Relaxed structures from a DFT study of these cases:
- a layer of atomic O on the Pt(111) surface; 10.6 O atoms/nm²
- subsurface interstitial O under the Pt(111) surface
- inward diffusion of O at the Pt(111) surface
- outward diffusion of O at the Pt(111) surface
- the transition state for diffusion of O into the Pt(111) surface

They can include metastable forms, forms that only their symmetry keeps from distorting, and reference structures, such as a clean host or a free molecule. Many lattices were held, and may come from another functional. Learned potentials proposed many of the starting structures, and made any amorphous part.

A slab (5 O and 42 Pt atoms), relaxed in rev-vdW-DF2 with the first 14 atoms held:
47
Lattice="7.3901 0 0 -3.695 6.4 0 0 0 24.9" pbc="T T F"
Pt 4.223 0.61 5.5
Pt -0.528 1.524 5.5
Pt 2.111 2.438 5.5
Pt 4.751 3.352 5.5
Pt 0 4.267 5.5
Pt 2.639 5.181 5.5
Pt -2.112 6.095 5.5
Pt 5.807 0.305 7.781
Pt 1.056 1.219 7.781
Pt 3.695 2.133 7.781
Pt -1.056 3.048 7.781
Pt 1.584 3.962 7.781
Pt 4.223 4.876 7.781
Pt -0.528 5.79 7.781
Pt -1.592 4.579 10.049
Pt 7.384 0.003 10.054
Pt 2.636 0.922 10.063
Pt 5.274 1.836 10.058
Pt 0.524 2.74 10.052
Pt 3.159 3.658 10.062
Pt 1.057 5.494 10.054
Pt -0.563 1.535 12.344
Pt 4.716 3.366 12.344
Pt -0.027 4.279 12.306
Pt 2.615 5.202 12.347
Pt -2.13 6.119 12.34
Pt 4.201 0.623 12.359
Pt 2.098 2.443 12.366
Pt 0.988 1.213 14.648
Pt -1.12 3.086 14.595
Pt 1.551 3.956 14.605
Pt 4.127 4.872 14.638
Pt -0.59 5.863 14.643
Pt 5.733 0.332 14.697
Pt 3.623 2.186 14.74
Pt 0.587 2.739 16.798
Pt -1.514 4.639 16.787
Pt 1.068 5.354 16.825
Pt 5.259 1.911 16.876
Pt 3.647 6.176 16.954
Pt 2.66 1.31 17.287
O 4.367 0.524 18.045
O -0.467 1.478 18
O -2.039 6.181 18.072
O 4.962 3.442 18.227
Pt 3.071 3.777 18.21
O 1.154 4.021 18.402

A slab (5 O and 42 Pt atoms), relaxed in rev-vdW-DF2 with the first 14 atoms held:
47
Lattice="7.3901 0 0 -3.695 6.4 0 0 0 24.9" pbc="T T F"
Pt 4.223 0.61 5.5
Pt -0.528 1.524 5.5
Pt 2.111 2.438 5.5
Pt 4.751 3.352 5.5
Pt 0 4.267 5.5
Pt 2.639 5.181 5.5
Pt -2.112 6.095 5.5
Pt 5.807 0.305 7.781
Pt 1.056 1.219 7.781
Pt 3.695 2.133 7.781
Pt -1.056 3.048 7.781
Pt 1.584 3.962 7.781
Pt 4.223 4.876 7.781
Pt -0.528 5.79 7.781
Pt 1.054 5.483 10.045
Pt 0 0.001 10.059
Pt 2.637 0.912 10.063
Pt 5.276 1.826 10.051
Pt 0.529 2.738 10.059
Pt 3.163 3.655 10.06
Pt -1.586 4.569 10.058
Pt 4.222 0.61 12.325
Pt -0.52 1.517 12.34
Pt 4.751 3.35 12.336
Pt 0.001 4.268 12.328
Pt 2.64 5.161 12.333
Pt 2.107 2.425 12.369
Pt -2.119 6.094 12.359
Pt 5.806 0.275 14.593
Pt 3.71 2.141 14.64
Pt -1.042 3.024 14.608
Pt -0.507 5.802 14.623
Pt 1.058 1.219 14.698
Pt 1.572 3.959 14.651
Pt 4.231 4.87 14.651
Pt 2.577 0.791 16.942
Pt 5.271 1.905 16.888
Pt 0.51 2.787 16.918
Pt 3.288 3.59 16.932
Pt -1.669 4.584 16.875
Pt 1.091 5.487 16.901
Pt -3.626 6.37 16.923
O 4.223 0.649 18.096
O -0.523 1.507 18.102
O 2.138 2.396 18.09
O -0.148 4.311 18.126
O 2.723 5.124 18.126

A slab (5 O and 42 Pt atoms), relaxed in rev-vdW-DF2 with the first 14 atoms held:
47
Lattice="7.3901 0 0 -3.695 6.4 0 0 0 24.9" pbc="T T F"
Pt 4.223 0.61 5.5
Pt -0.528 1.524 5.5
Pt 2.111 2.438 5.5
Pt 4.751 3.352 5.5
Pt 0 4.267 5.5
Pt 2.639 5.181 5.5
Pt -2.112 6.095 5.5
Pt 5.807 0.305 7.781
Pt 1.056 1.219 7.781
Pt 3.695 2.133 7.781
Pt -1.056 3.048 7.781
Pt 1.584 3.962 7.781
Pt 4.223 4.876 7.781
Pt -0.528 5.79 7.781
Pt 0.001 0.001 10.059
Pt 2.638 0.914 10.052
Pt 5.277 1.829 10.052
Pt 0.527 2.743 10.058
Pt 3.165 3.658 10.059
Pt -1.584 4.57 10.059
Pt 1.056 5.485 10.052
Pt 4.222 0.61 12.327
Pt -0.532 1.53 12.345
Pt 2.108 2.432 12.346
Pt 4.755 3.357 12.341
Pt 0.005 4.267 12.345
Pt 2.639 5.174 12.341
Pt -2.12 6.099 12.341
Pt 5.804 0.295 14.614
Pt 3.703 2.14 14.614
Pt -0.538 5.799 14.614
Pt 1.036 1.23 14.654
Pt -1.04 3.061 14.655
Pt 1.584 3.945 14.655
Pt 4.221 4.878 14.651
Pt 2.568 0.822 16.879
Pt 5.229 1.938 16.877
Pt 0.527 2.745 16.929
Pt 3.222 3.678 16.948
Pt -1.63 4.613 16.945
Pt 1.171 5.475 16.88
Pt 3.682 6.344 16.945
O 4.222 0.612 18.046
O -0.572 1.501 18.104
O 2.152 2.416 18.107
O -0.003 4.318 18.105
O 4.223 4.878 18.337

A slab (5 O and 42 Pt atoms), relaxed in rev-vdW-DF2 with the first 14 atoms held:
47
Lattice="7.3901 0 0 -3.695 6.4 0 0 0 24.9" pbc="T T F"
Pt 4.223 0.61 5.5
Pt -0.528 1.524 5.5
Pt 2.111 2.438 5.5
Pt 4.751 3.352 5.5
Pt 0 4.267 5.5
Pt 2.639 5.181 5.5
Pt -2.112 6.095 5.5
Pt 5.807 0.305 7.781
Pt 1.056 1.219 7.781
Pt 3.695 2.133 7.781
Pt -1.056 3.048 7.781
Pt 1.584 3.962 7.781
Pt 4.223 4.876 7.781
Pt -0.528 5.79 7.781
Pt -1.598 4.574 10.05
Pt 7.379 0 10.055
Pt 2.632 0.911 10.056
Pt 5.267 1.83 10.057
Pt 0.51 2.738 10.051
Pt 3.16 3.656 10.058
Pt 1.052 5.483 10.059
Pt 4.186 0.597 12.349
Pt 2.063 2.427 12.316
Pt -0.054 4.265 12.32
Pt -2.157 6.093 12.344
Pt -0.583 1.506 12.357
Pt 4.716 3.343 12.356
Pt 2.604 5.167 12.351
Pt 0.939 1.179 14.642
Pt 3.623 2.168 14.637
Pt 1.505 3.934 14.605
Pt -0.64 5.783 14.647
Pt 5.689 0.311 14.698
Pt -1.169 2.99 14.656
Pt 4.089 4.832 14.681
Pt 2.654 1.14 16.782
Pt 0.53 2.779 16.801
Pt -1.536 4.459 16.812
Pt 0.992 5.563 16.876
Pt 3.566 6.139 16.993
O -2.009 6.111 17.913
O -0.456 1.403 18.101
Pt 5.023 1.526 18.127
Pt 3.137 3.88 18.247
O 1.194 4.11 18.308
O 5.081 3.544 18.481
O 3.116 1.867 18.631

A slab (5 O and 42 Pt atoms), relaxed in rev-vdW-DF2 with the first 14 atoms held:
47
Lattice="7.3901 0 0 -3.695 6.4 0 0 0 24.9" pbc="T T F"
Pt 4.223 0.61 5.5
Pt -0.528 1.524 5.5
Pt 2.111 2.438 5.5
Pt 4.751 3.352 5.5
Pt 0 4.267 5.5
Pt 2.639 5.181 5.5
Pt -2.112 6.095 5.5
Pt 5.807 0.305 7.781
Pt 1.056 1.219 7.781
Pt 3.695 2.133 7.781
Pt -1.056 3.048 7.781
Pt 1.584 3.962 7.781
Pt 4.223 4.876 7.781
Pt -0.528 5.79 7.781
Pt 0.523 2.745 10.042
Pt 7.384 0.002 10.056
Pt 2.632 0.927 10.065
Pt 5.275 1.837 10.056
Pt 3.162 3.662 10.064
Pt -1.593 4.581 10.052
Pt 1.052 5.489 10.058
Pt 4.196 0.621 12.347
Pt -0.551 1.533 12.332
Pt -0.034 4.284 12.314
Pt -2.134 6.113 12.347
Pt 2.094 2.453 12.352
Pt 4.711 3.36 12.354
Pt 2.615 5.202 12.35
Pt 5.745 0.32 14.649
Pt -1.105 3.071 14.582
Pt 1.558 3.94 14.607
Pt 0.977 1.223 14.654
Pt 3.643 2.185 14.717
Pt 4.131 4.876 14.661
Pt -0.599 5.846 14.656
Pt -1.525 4.505 16.786
Pt 1.096 5.47 16.815
Pt 5.192 1.748 16.89
Pt 0.559 2.776 16.863
Pt 2.68 1.054 16.95
Pt 3.664 6.157 17.029
O -0.532 1.443 18.046
O -1.993 6.035 18.051
O 4.918 3.337 18.171
Pt 3.02 3.819 18.218
O 1.097 4.209 18.403
O 2.705 1.971 18.715

A slab (5 O and 42 Pt atoms), relaxed in rev-vdW-DF2 with the first 14 atoms held:
47
Lattice="7.3901 0 0 -3.695 6.4 0 0 0 24.9" pbc="T T F"
Pt 4.223 0.61 5.5
Pt -0.528 1.524 5.5
Pt 2.111 2.438 5.5
Pt 4.751 3.352 5.5
Pt 0 4.267 5.5
Pt 2.639 5.181 5.5
Pt -2.112 6.095 5.5
Pt 5.807 0.305 7.781
Pt 1.056 1.219 7.781
Pt 3.695 2.133 7.781
Pt -1.056 3.048 7.781
Pt 1.584 3.962 7.781
Pt 4.223 4.876 7.781
Pt -0.528 5.79 7.781
Pt 7.384 -0.001 10.044
Pt 0.524 2.744 10.044
Pt 2.641 0.923 10.054
Pt 5.277 1.833 10.061
Pt 3.167 3.662 10.063
Pt -1.587 4.577 10.058
Pt 1.058 5.483 10.066
Pt 4.214 0.608 12.348
Pt -0.545 1.525 12.318
Pt 2.116 2.463 12.331
Pt -0.01 4.271 12.339
Pt -2.111 6.093 12.312
Pt 4.739 3.349 12.366
Pt 2.639 5.189 12.366
Pt 1.028 1.196 14.545
Pt -1.054 3.052 14.628
Pt 5.799 0.304 14.665
Pt 3.664 2.165 14.68
Pt 1.594 3.931 14.667
Pt 4.179 4.856 14.667
Pt -0.556 5.805 14.656
Pt 0.513 2.761 16.834
Pt 2.685 0.974 16.855
Pt 5.138 1.75 16.877
Pt -1.536 4.483 16.869
Pt 1.012 5.473 16.862
Pt 3.701 6.277 16.953
O -0.611 1.497 18.049
O 4.701 3.324 18.123
O -2.012 6.047 18.073
O 2.016 2.358 18.221
Pt 2.933 4.144 18.272
O 1.353 5.13 18.753

A slab (5 O and 42 Pt atoms), relaxed in rev-vdW-DF2 with the first 14 atoms held:
47
Lattice="7.3901 0 0 -3.695 6.4 0 0 0 24.9" pbc="T T F"
Pt 4.223 0.61 5.5
Pt -0.528 1.524 5.5
Pt 2.111 2.438 5.5
Pt 4.751 3.352 5.5
Pt 0 4.267 5.5
Pt 2.639 5.181 5.5
Pt -2.112 6.095 5.5
Pt 5.807 0.305 7.781
Pt 1.056 1.219 7.781
Pt 3.695 2.133 7.781
Pt -1.056 3.048 7.781
Pt 1.584 3.962 7.781
Pt 4.223 4.876 7.781
Pt -0.528 5.79 7.781
Pt 0.52 2.735 10.047
Pt 7.382 0.006 10.065
Pt 2.639 0.903 10.054
Pt 5.274 1.828 10.051
Pt 3.163 3.655 10.053
Pt -1.603 4.564 10.061
Pt 1.054 5.481 10.057
Pt 4.205 0.579 12.343
Pt 2.069 2.415 12.31
Pt -0.034 4.261 12.315
Pt 2.629 5.159 12.345
Pt -2.135 6.079 12.347
Pt -0.568 1.507 12.356
Pt 4.715 3.327 12.361
Pt 0.975 1.173 14.632
Pt 3.655 2.13 14.618
Pt -1.118 2.978 14.634
Pt 1.565 3.94 14.585
Pt 5.719 0.301 14.691
Pt 4.141 4.8 14.686
Pt -0.604 5.743 14.661
Pt 2.608 1.002 16.768
Pt 0.576 2.872 16.779
Pt -1.574 4.506 16.853
Pt 1.1 5.52 16.9
Pt 3.751 6.255 16.875
O -0.469 1.522 17.922
Pt 4.991 1.511 17.989
O 1.178 4.047 18.416
O 5.106 3.499 18.487
Pt 3.121 3.755 18.525
O 3.065 1.718 18.582
O 3.461 5.594 18.722

A slab (5 O and 42 Pt atoms), relaxed in rev-vdW-DF2 with the first 14 atoms held:
47
Lattice="7.3901 0 0 -3.695 6.4 0 0 0 24.9" pbc="T T F"
Pt 4.223 0.61 5.5
Pt -0.528 1.524 5.5
Pt 2.111 2.438 5.5
Pt 4.751 3.352 5.5
Pt 0 4.267 5.5
Pt 2.639 5.181 5.5
Pt -2.112 6.095 5.5
Pt 5.807 0.305 7.781
Pt 1.056 1.219 7.781
Pt 3.695 2.133 7.781
Pt -1.056 3.048 7.781
Pt 1.584 3.962 7.781
Pt 4.223 4.876 7.781
Pt -0.528 5.79 7.781
Pt 5.273 1.831 10.046
Pt 7.379 0.005 10.054
Pt 2.638 0.907 10.054
Pt 0.516 2.736 10.059
Pt 3.163 3.652 10.052
Pt -1.6 4.569 10.064
Pt 1.054 5.479 10.056
Pt 4.204 0.594 12.33
Pt -0.55 1.514 12.349
Pt 2.083 2.428 12.327
Pt -0.021 4.271 12.33
Pt 2.639 5.153 12.33
Pt -2.121 6.089 12.34
Pt 4.734 3.325 12.357
Pt 5.766 0.327 14.605
Pt 1.026 1.201 14.631
Pt 3.681 2.147 14.647
Pt 1.595 3.955 14.628
Pt 4.184 4.817 14.636
Pt -1.087 3.009 14.653
Pt -0.549 5.758 14.678
Pt 2.584 1.021 16.824
Pt 0.54 2.937 16.845
Pt 1.074 5.6 16.843
Pt -3.582 6.289 16.787
Pt -1.583 4.556 16.87
O -0.543 1.504 17.83
Pt 4.949 1.533 18.013
O 2.658 5.424 18.233
O 4.918 3.581 18.414
Pt 2.89 3.532 18.508
O 3.084 1.533 18.729
O 0.997 3.405 18.721

A slab (5 O and 42 Pt atoms), relaxed in rev-vdW-DF2 with the first 14 atoms held:
47
Lattice="7.3901 0 0 -3.695 6.4 0 0 0 24.9" pbc="T T F"
Pt 4.223 0.61 5.5
Pt -0.528 1.524 5.5
Pt 2.111 2.438 5.5
Pt 4.751 3.352 5.5
Pt 0 4.267 5.5
Pt 2.639 5.181 5.5
Pt -2.112 6.095 5.5
Pt 5.807 0.305 7.781
Pt 1.056 1.219 7.781
Pt 3.695 2.133 7.781
Pt -1.056 3.048 7.781
Pt 1.584 3.962 7.781
Pt 4.223 4.876 7.781
Pt -0.528 5.79 7.781
Pt 0.517 2.735 10.05
Pt 7.379 0.008 10.057
Pt 2.635 0.906 10.051
Pt 5.273 1.833 10.052
Pt 3.165 3.656 10.066
Pt -1.606 4.567 10.061
Pt 1.058 5.48 10.05
Pt 4.199 0.592 12.321
Pt 2.076 2.421 12.317
Pt -0.028 4.26 12.304
Pt -2.135 6.067 12.347
Pt -0.565 1.503 12.353
Pt 4.722 3.347 12.388
Pt 2.638 5.161 12.358
Pt 1.028 1.126 14.607
Pt 3.686 2.163 14.622
Pt -1.097 2.956 14.641
Pt 1.544 3.925 14.594
Pt -0.578 5.739 14.615
Pt 5.747 0.304 14.66
Pt 4.101 4.851 14.802
Pt 0.687 2.717 16.743
Pt 2.774 1.03 16.794
Pt -1.48 4.507 16.824
Pt 0.938 5.568 16.835
Pt -3.507 6.383 17.13
O 1.64 3.964 18.008
Pt 3.556 3.95 18.093
O 2.058 6.332 18.294
O 0.173 1.629 18.434
Pt 5.596 1.844 18.453
O 3.573 1.921 18.452
O -1.923 3.831 18.678

A slab (5 O and 42 Pt atoms), relaxed in rev-vdW-DF2 with the first 14 atoms held:
47
Lattice="7.3901 0 0 -3.695 6.4 0 0 0 24.9" pbc="T T F"
Pt 4.223 0.61 5.5
Pt -0.528 1.524 5.5
Pt 2.111 2.438 5.5
Pt 4.751 3.352 5.5
Pt 0 4.267 5.5
Pt 2.639 5.181 5.5
Pt -2.112 6.095 5.5
Pt 5.807 0.305 7.781
Pt 1.056 1.219 7.781
Pt 3.695 2.133 7.781
Pt -1.056 3.048 7.781
Pt 1.584 3.962 7.781
Pt 4.223 4.876 7.781
Pt -0.528 5.79 7.781
Pt 3.162 3.646 10.043
Pt 7.382 0.007 10.067
Pt 2.635 0.903 10.06
Pt 5.28 1.817 10.054
Pt 0.519 2.732 10.061
Pt -1.597 4.563 10.052
Pt 1.047 5.476 10.052
Pt 4.218 0.573 12.345
Pt 2.079 2.421 12.329
Pt 4.746 3.3 12.306
Pt -0.034 4.262 12.334
Pt 2.611 5.165 12.311
Pt -2.118 6.097 12.342
Pt -0.542 1.493 12.405
Pt 4.175 4.843 14.48
Pt 3.694 2.114 14.596
Pt 1.585 3.941 14.614
Pt 1.007 1.167 14.74
Pt -1.057 3 14.673
Pt -0.546 5.775 14.703
Pt 5.761 0.309 14.77
O 4.236 4.513 16.446
Pt 2.777 1.061 16.861
Pt 0.747 2.81 16.876
Pt -1.211 4.587 16.992
Pt 1.248 5.564 17.03
Pt -3.529 6.244 17.353
Pt 5.214 1.573 18.154
O -0.223 1.536 18.254
Pt 3.278 3.889 18.54
O 1.347 4.096 18.481
O 5.272 3.58 18.609
O 3.284 1.798 18.67

A slab (5 O and 42 Pt atoms), relaxed in rev-vdW-DF2 with the first 14 atoms held:
47
Lattice="7.3901 0 0 -3.695 6.4 0 0 0 24.9" pbc="T T F"
Pt 4.223 0.61 5.5
Pt -0.528 1.524 5.5
Pt 2.111 2.438 5.5
Pt 4.751 3.352 5.5
Pt 0 4.267 5.5
Pt 2.639 5.181 5.5
Pt -2.112 6.095 5.5
Pt 5.807 0.305 7.781
Pt 1.056 1.219 7.781
Pt 3.695 2.133 7.781
Pt -1.056 3.048 7.781
Pt 1.584 3.962 7.781
Pt 4.223 4.876 7.781
Pt -0.528 5.79 7.781
Pt 0.516 2.751 10.048
Pt 3.167 3.662 10.048
Pt -0.002 0.014 10.062
Pt 2.64 0.908 10.055
Pt 5.276 1.827 10.051
Pt -1.593 4.574 10.069
Pt 1.056 5.486 10.062
Pt 4.22 0.592 12.348
Pt 2.086 2.446 12.298
Pt 4.723 3.36 12.346
Pt -0.03 4.28 12.346
Pt 2.632 5.177 12.349
Pt -0.565 1.532 12.354
Pt -2.129 6.108 12.355
Pt 1 1.268 14.611
Pt 3.717 2.018 14.564
Pt 1.425 3.979 14.617
Pt 5.768 0.301 14.719
Pt -1.163 3.015 14.655
Pt 4.238 4.992 14.674
Pt -0.584 5.796 14.689
O 3.15 3.602 15.66
Pt 0.485 2.831 16.848
Pt 2.601 1.011 16.872
Pt -1.494 4.623 16.913
Pt 1.114 5.649 17
Pt -3.624 6.335 16.974
Pt 5.039 1.63 18.142
O -0.414 1.479 18.173
Pt 3.155 4.027 18.31
O 1.215 4.161 18.364
O 5.105 3.68 18.512
O 3.114 1.946 18.586

A slab (5 O and 42 Pt atoms), relaxed in rev-vdW-DF2 with the first 14 atoms held:
47
Lattice="7.3901 0 0 -3.695 6.4 0 0 0 24.9" pbc="T T F"
Pt 4.223 0.61 5.5
Pt -0.528 1.524 5.5
Pt 2.111 2.438 5.5
Pt 4.751 3.352 5.5
Pt 0 4.267 5.5
Pt 2.639 5.181 5.5
Pt -2.112 6.095 5.5
Pt 5.807 0.305 7.781
Pt 1.056 1.219 7.781
Pt 3.695 2.133 7.781
Pt -1.056 3.048 7.781
Pt 1.584 3.962 7.781
Pt 4.223 4.876 7.781
Pt -0.528 5.79 7.781
Pt -0.005 0.011 10.048
Pt 0.524 2.743 10.048
Pt 2.641 0.92 10.056
Pt 5.275 1.841 10.053
Pt 3.171 3.672 10.071
Pt -1.593 4.575 10.058
Pt 1.06 5.489 10.053
Pt 4.224 0.612 12.323
Pt -0.533 1.521 12.323
Pt 2.101 2.447 12.32
Pt -0.001 4.287 12.315
Pt -2.114 6.094 12.34
Pt 4.746 3.367 12.374
Pt 2.655 5.184 12.366
Pt 5.788 0.298 14.643
Pt 1.038 1.158 14.614
Pt 3.729 2.152 14.625
Pt -1.034 2.986 14.596
Pt 1.608 3.916 14.626
Pt -0.556 5.782 14.632
Pt 4.195 4.847 14.773
Pt 2.857 0.984 16.822
Pt 0.819 2.636 16.819
O 5.842 0.153 16.945
Pt -1.665 4.069 16.886
Pt 0.622 5.245 16.924
Pt -3.216 6.171 17.146
O 0.117 1.434 18.342
Pt 5.539 1.687 18.263
O 1.577 4.029 18.264
Pt 3.494 3.926 18.395
O 3.529 1.806 18.512
O -1.972 3.615 18.897

A slab (5 O and 42 Pt atoms), relaxed in rev-vdW-DF2 with the first 14 atoms held:
47
Lattice="7.3901 0 0 -3.695 6.4 0 0 0 24.9" pbc="T T F"
Pt 4.223 0.61 5.5
Pt -0.528 1.524 5.5
Pt 2.111 2.438 5.5
Pt 4.751 3.352 5.5
Pt 0 4.267 5.5
Pt 2.639 5.181 5.5
Pt -2.112 6.095 5.5
Pt 5.807 0.305 7.781
Pt 1.056 1.219 7.781
Pt 3.695 2.133 7.781
Pt -1.056 3.048 7.781
Pt 1.584 3.962 7.781
Pt 4.223 4.876 7.781
Pt -0.528 5.79 7.781
Pt 0.517 2.742 10.048
Pt 3.168 3.671 10.047
Pt -1.595 4.58 10.046
Pt 7.37 0.011 10.075
Pt 2.636 0.896 10.051
Pt 5.258 1.83 10.06
Pt 1.054 5.478 10.065
Pt 2.096 2.428 12.272
Pt 4.675 3.353 12.347
Pt -0.075 4.282 12.324
Pt 4.15 0.617 12.387
Pt -0.595 1.516 12.352
Pt 2.552 5.185 12.389
Pt -2.194 6.098 12.373
O 2.309 2.354 14.368
Pt -1.197 3.009 14.542
Pt 0.734 1.034 14.737
Pt 1.368 4.141 14.729
Pt 3.962 4.79 14.689
Pt -0.796 5.769 14.72
Pt 5.445 0.404 14.752
Pt 3.929 2.349 15.846
Pt 0.326 2.752 16.808
Pt -1.781 4.436 16.87
Pt 2.216 0.801 17.024
Pt 0.803 5.568 17.025
Pt 3.443 6.099 16.983
O -0.619 1.336 18.096
Pt 4.843 1.509 18.21
Pt 2.946 3.826 18.244
O 1.002 4.039 18.345
O 4.908 3.582 18.589
O 2.905 1.748 18.704

A slab (5 O and 42 Pt atoms), relaxed in rev-vdW-DF2 with the first 14 atoms held:
47
Lattice="7.3901 0 0 -3.695 6.4 0 0 0 24.9" pbc="T T F"
Pt 4.223 0.61 5.5
Pt -0.528 1.524 5.5
Pt 2.111 2.438 5.5
Pt 4.751 3.352 5.5
Pt 0 4.267 5.5
Pt 2.639 5.181 5.5
Pt -2.112 6.095 5.5
Pt 5.807 0.305 7.781
Pt 1.056 1.219 7.781
Pt 3.695 2.133 7.781
Pt -1.056 3.048 7.781
Pt 1.584 3.962 7.781
Pt 4.223 4.876 7.781
Pt -0.528 5.79 7.781
Pt 2.628 0.914 10.037
Pt 1.042 5.47 10.05
Pt 7.378 0.009 10.07
Pt 5.277 1.822 10.053
Pt 0.509 2.74 10.051
Pt 3.165 3.652 10.054
Pt -1.605 4.562 10.066
Pt 4.183 0.581 12.292
Pt 2.071 2.42 12.309
Pt -0.05 4.249 12.346
Pt 2.617 5.159 12.332
Pt -2.136 6.086 12.342
Pt -0.574 1.533 12.385
Pt 4.703 3.368 12.383
O 3.801 5.707 14.519
Pt 3.666 2.06 14.568
Pt 1.495 3.885 14.593
Pt -0.579 5.727 14.644
Pt 5.689 0.388 14.662
Pt 1.011 1.199 14.737
Pt -1.191 3.07 14.714
Pt 3.798 4.31 15.946
Pt 2.899 0.905 16.846
Pt 0.879 2.782 16.909
Pt 1.453 5.588 16.945
Pt -1.158 4.578 16.993
Pt -3.282 6.24 17.6
Pt 5.624 1.487 18.25
O 1.608 4.067 18.389
O 0.175 1.612 18.483
Pt 3.552 3.773 18.454
O 3.633 1.69 18.565
O -1.862 3.506 18.62

A slab (5 O and 42 Pt atoms), relaxed in rev-vdW-DF2 with the first 14 atoms held:
47
Lattice="7.3901 0 0 -3.695 6.4 0 0 0 24.9" pbc="T T F"
Pt 4.223 0.61 5.5
Pt -0.528 1.524 5.5
Pt 2.111 2.438 5.5
Pt 4.751 3.352 5.5
Pt 0 4.267 5.5
Pt 2.639 5.181 5.5
Pt -2.112 6.095 5.5
Pt 5.807 0.305 7.781
Pt 1.056 1.219 7.781
Pt 3.695 2.133 7.781
Pt -1.056 3.048 7.781
Pt 1.584 3.962 7.781
Pt 4.223 4.876 7.781
Pt -0.528 5.79 7.781
Pt 0.512 2.747 10.042
Pt -1.588 4.576 10.049
Pt 7.382 0.004 10.057
Pt 2.632 0.908 10.063
Pt 5.263 1.827 10.051
Pt 3.166 3.659 10.052
Pt 1.051 5.483 10.066
Pt -0.586 1.525 12.326
Pt 2.076 2.436 12.302
Pt 4.698 3.314 12.346
Pt -0.044 4.275 12.347
Pt 2.614 5.165 12.341
Pt -2.137 6.075 12.346
Pt 4.202 0.599 12.368
O 3.095 1.487 14.452
Pt 0.912 1.187 14.603
Pt -1.179 2.978 14.613
Pt 1.535 3.932 14.6
Pt 4.171 4.823 14.599
Pt 5.762 0.296 14.679
Pt -0.603 5.749 14.766
Pt 3.53 2.687 15.992
Pt 0.618 2.687 16.824
Pt -1.537 4.333 16.877
Pt 1.158 5.487 16.897
Pt 3.781 6.085 16.936
Pt 2.559 0.605 17.243
O -0.412 1.304 18.045
Pt 5.052 1.447 18.142
Pt 3.262 3.832 18.336
O 1.312 4.042 18.325
O 5.215 3.508 18.622
O 3.171 1.733 18.815

A slab (5 O and 42 Pt atoms), relaxed in rev-vdW-DF2 with the first 14 atoms held:
47
Lattice="7.3901 0 0 -3.695 6.4 0 0 0 24.9" pbc="T T F"
Pt 4.223 0.61 5.5
Pt -0.528 1.524 5.5
Pt 2.111 2.438 5.5
Pt 4.751 3.352 5.5
Pt 0 4.267 5.5
Pt 2.639 5.181 5.5
Pt -2.112 6.095 5.5
Pt 5.807 0.305 7.781
Pt 1.056 1.219 7.781
Pt 3.695 2.133 7.781
Pt -1.056 3.048 7.781
Pt 1.584 3.962 7.781
Pt 4.223 4.876 7.781
Pt -0.528 5.79 7.781
Pt 5.278 1.841 10.042
Pt 0.538 2.751 10.044
Pt 0.005 0.008 10.055
Pt 2.64 0.917 10.056
Pt 3.179 3.668 10.067
Pt -1.582 4.574 10.069
Pt 1.063 5.49 10.053
Pt 4.211 0.63 12.31
Pt -0.508 1.555 12.288
Pt 2.112 2.471 12.336
Pt 0.031 4.306 12.34
Pt 4.753 3.362 12.368
Pt 2.669 5.182 12.352
Pt -2.102 6.095 12.357
Pt 5.87 0.338 14.489
Pt 1.079 1.24 14.632
Pt -1.033 3.065 14.604
Pt 3.709 2.183 14.669
Pt -0.486 5.8 14.703
Pt 1.646 4.007 14.752
Pt 4.288 4.884 14.78
O 5.731 0.652 16.453
Pt 1.835 2.396 16.911
Pt -0.193 4.15 16.894
Pt 3.784 0.603 17.005
Pt -2.379 6.025 17.065
Pt 2.403 5.336 17.391
Pt 4.734 3.619 18.177
O 2.778 3.652 18.315
O 1.227 1.098 18.499
Pt -0.704 1.303 18.554
O 4.692 1.612 18.617
O -0.724 3.391 18.681

A slab (5 O and 42 Pt atoms), relaxed in rev-vdW-DF2 with the first 14 atoms held:
47
Lattice="7.3901 0 0 -3.695 6.4 0 0 0 24.9" pbc="T T F"
Pt 4.223 0.61 5.5
Pt -0.528 1.524 5.5
Pt 2.111 2.438 5.5
Pt 4.751 3.352 5.5
Pt 0 4.267 5.5
Pt 2.639 5.181 5.5
Pt -2.112 6.095 5.5
Pt 5.807 0.305 7.781
Pt 1.056 1.219 7.781
Pt 3.695 2.133 7.781
Pt -1.056 3.048 7.781
Pt 1.584 3.962 7.781
Pt 4.223 4.876 7.781
Pt -0.528 5.79 7.781
Pt 2.638 0.893 10.047
Pt 0.528 2.719 10.042
Pt 1.063 5.474 10.042
Pt 5.276 1.831 10.057
Pt 3.165 3.64 10.069
Pt -1.604 4.555 10.059
Pt 3.688 6.387 10.07
Pt 4.225 0.576 12.315
Pt -0.556 1.518 12.341
Pt 2.103 2.401 12.324
Pt -0.014 4.24 12.274
Pt -2.131 6.073 12.343
Pt 4.721 3.336 12.408
Pt 2.644 5.152 12.355
Pt 5.791 0.307 14.639
Pt 1.066 1.239 14.63
Pt 3.676 2.098 14.649
Pt 1.584 3.983 14.578
Pt -0.552 5.766 14.571
Pt -1.104 3.046 14.655
Pt 4.152 4.882 14.76
O 3.737 1.549 16.6
Pt 0.479 3.138 16.77
Pt -0.082 0.24 16.897
Pt -1.468 4.926 16.858
Pt 0.918 6.218 17.136
Pt 2.119 1.399 17.801
O 1.591 4.502 17.919
Pt 3.543 4.308 18.109
Pt 5.659 2.014 18.441
O 0.206 1.159 18.699
O -1.934 4.118 18.669
O 3.639 2.396 18.86
